{"compound": "W2C(101)/SrCuAs(0001)", "method": "r2SCAN+rVV10 with HSE06 band edges", "remark": "this method failed a lab check: a barrier's change between two metals on one substrate", "E_c − E_F at the interface [eV]": 0.573, "E_F − E_v at the interface [eV]": -0.0485}
{"compound": "BiBrTe on PtSe2", "method": "r2SCAN+rVV10 with HSE06 band edges", "CBO (top layer − the bottom layer) [eV]": -0.471}
{"compound": "Sn(101) deposited on TiN(100)", "method": "r2SCAN+rVV10", "W_sep [J/m^2]": 0.951, "shortest interatomic distance across the interface [Å]": 2.46, "contact potential difference (CPD) [eV]": 1.22}
{"compound": "Ca2Pt3O8", "space_group": "R-3m", "method": "r²SCAN", "density ρ [g/cm^3]": 7.67, "formation energy ΔE_cp relative to the most competing phases [meV per atom]": -19, "energy of cohesion [eV/atom]": 4.92}
{"compound": "OsP2(101)/LaOF(001) heterojunction", "method": "r2SCAN+rVV10 with HSE06 band edges", "VBO (film − the substrate) [eV]": 2.42, "CBO (film − the substrate) [eV]": -2.60}
{"compound": "ZrS2(0001) deposited on NaF(100)", "method": "r2SCAN+rVV10", "W_sep [J/m^2]": 0.239, "shortest interatomic distance across the interface [Å]": 2.99, "interface dipole Δ [eV]": -0.0325}
{"compound": "SnO2(110) deposited on Cu2CdSnTe4(101)", "method": "r2SCAN+rVV10", "W_sep [J/m^2]": 1.09, "shortest interatomic distance across the interface [Å]": 2.00, "interface dipole Δ [eV]": 1.06}
{"compound": "In(101) deposited on ScAlO3(110)", "method": "r2SCAN+rVV10", "remark": "this method failed a lab check: work of separation", "W_sep [J/m^2]": 0.706}
{"compound": "Ni(111)/wolframite-structured InTaO4(010)", "method": "r2SCAN+rVV10", "remark": "this method failed a lab check: a work of adhesion's change between two substrates", "W_sep [J/m^2]": 1.72, "adhesion energy W_ad (capped at twice the metal's surface energy) [J/m^2]": 1.72, "Young–Dupré contact angle [°]": 108}
{"compound": "RbPrSe2(10-14)/Si(110) heterojunction", "method": "r2SCAN+rVV10 with HSE06 band edges", "remark": "4f levels left out", "VBO (film − the substrate) [eV]": -1.01, "CBO (film − the substrate) [eV]": 0.390}
{"compound": "Ni2In3(10-10) deposited on LaZn(111)", "method": "r2SCAN+rVV10", "W_sep [J/m^2]": 2.60, "shortest interatomic distance across the interface [Å]": 2.55, "contact potential difference (CPD) [eV]": 1.76}
{"compound": "AlB2-type YSi2(10-11) deposited on Na2PtO2(001)", "method": "r2SCAN+rVV10", "remark": "this method failed a lab check: work of separation", "W_sep [J/m^2]": 0.654}
{"compound": "Pnma Co2Si(001) on C2/c Nb2O5(100)", "method": "r2SCAN+rVV10", "shortest interatomic distance across the interface [Å]": 1.88, "interface dipole Δ [eV]": -0.178}
{"compound": "Ti2InN(0001) deposited on InSe(0001) [P-6m2]", "method": "r2SCAN+rVV10", "shortest interatomic distance across the interface [Å]": 2.45, "interface dipole Δ [eV]": -0.306}
{"compound": "amorphous Ba2Nb2O7 on 4H-SiC", "method": "r2SCAN with hybrid band edges", "remark": "a learned potential made the glass; this method failed a lab check: barrier for electrons", "CBO (insulator relative to the semiconductor) [eV]": -0.182}
{"compound": "Ti(0001) deposited on ZrTe2(0001)", "method": "r2SCAN+rVV10", "W_sep [J/m^2]": 1.95, "shortest interatomic distance across the interface [Å]": 2.68, "contact potential difference (CPD) [eV]": -0.321}